Compound  System  Method  Remark  Result
surface reaction Mo(C6H6)2(ads) → Mo(C6H6)(ads) + C6H6(ads) on NH-covered Mo(110) (4.6 NH per nm²)  simulation cell of 1.75 nm² in the surface plane  harmonic transition-state theory on r2SCAN+rVV10//rev-vdW-DF2  the same calculation in rev-vdW-DF2 missed its lab check on clean surfaces' barriers; any barrier to entering the layer is left out; the saddle is mainly another motion than the bond's breaking; may be too fast, as any rise to the separated fragments isn't counted  log10 of the reactive sticking coefficient at 300 °C, neglecting site blocking by the layer -0.1
SiH4* → SiH3* + H* on Ru(0001) already carrying 11.8 × 10¹⁴ Si adatoms/cm²  simulation cell of 1.02 nm² in the surface plane  harmonic transition-state theory on RPBE//rev-vdW-DF2  the layer has a lower arrangement that the search missed  log10 of the reaction probability per gas-surface collision at 300 °C -5.7
reaction Cu(hfac)2* → Cu(CF3C(O)CC(CF3)O)(hfac)* + H* on Al-terminated θ-CuAl2(001) precovered with 3.8 C2H5 per nm²  1.83 nm² cell, hfac: hexafluoroacetylacetonate  harmonic transition-state theory on RPBE//rev-vdW-DF2  the barrier may be too high, as the path starts above the reactants' lowest state; the layer rearranges into a higher form than its reference, and a lower one may exist; may be too fast, as any rise to the separated fragments isn't counted  log10 of the reactive sticking coefficient at 300 °C, neglecting site blocking by the layer -34.5
C2H2* → 2 CH* on B-precovered Ir(111) (23.3 B/nm²)  simulation cell of 1.03 nm² in the surface plane  harmonic transition-state theory on optB88-vdW//rev-vdW-DF2  the same calculation in rev-vdW-DF2 missed its lab check on clean surfaces' barriers; the saddle has no imaginary mode on a rigid slab; the surface itself rearranges; the layer rearranges into a higher form than its reference, and a lower one may exist; the search may have missed a lower arrangement of the layer  log10 of the reaction probability per gas-surface collision at 300 °C 0.0
the reaction H2O* → OH* + H* on Si-terminated tetragonal MoSi2(112) precovered with 14.5 O per nm²  1.24 nm² cell  harmonic transition-state theory on rev-vdW-DF2  this method missed its lab check on clean surfaces' barriers; the layer has a lower arrangement that the search missed; the barrier may be too high, as the path starts above the reactants' lowest state; the surface itself rearranges; the layer rearranges into a higher form than its reference, and a lower one may exist; may include a further rebuilding of the surface; any barrier to entering the layer is left out  log10 of the reactive sticking coefficient at 300 °C, neglecting site blocking by the layer -5.1
the reaction CoCp2* → Co(cyclo[CCHCHCHCH])(Cp)* + H* on Al/Co-terminated CoAl(110)  -  harmonic transition-state theory on r2SCAN+rVV10//rev-vdW-DF2  the same calculation in rev-vdW-DF2 missed its lab check on barriers; the slab's lower magnetic state isn't used  log10 of the reaction probability per gas-surface collision at 300 °C 0.0
reaction Rh(acac)(cod)* → Rh(cod)* + acac* on Rh(111) precovered with 5.7 NH per nm²  1.57 nm² cell, acac: acetylacetonate, cod: 1,5-cyclooctadiene  harmonic transition-state theory on RPBE//rev-vdW-DF2  may be too fast, as any rise to the separated fragments isn't counted  log10 of the reactive sticking coefficient at 300 °C, neglecting site blocking by the layer -35.4
the reaction Si2H6* → SiH3SiH2* + H* on Si-terminated C54-TiSi2(111) precovered with 4.4 CH3CH(CH3)O per nm²  1.36 nm² cell  harmonic transition-state theory on rev-vdW-DF2  this method missed its lab check on clean surfaces' barriers; the layer has a lower arrangement that the search missed; the surface itself rearranges; counts from the reactant's rearranged layer; the top may be too high, as its layer is in a higher form than the reactant's; the search may have missed a lower arrangement of the layer; the barrier may be far too high, as the top wasn't joined to the reactant; no saddle, as the path falls straight to the products; further bonds break past the saddle  log10 of the reactive sticking coefficient at 300 °C, neglecting site blocking by the layer -11.8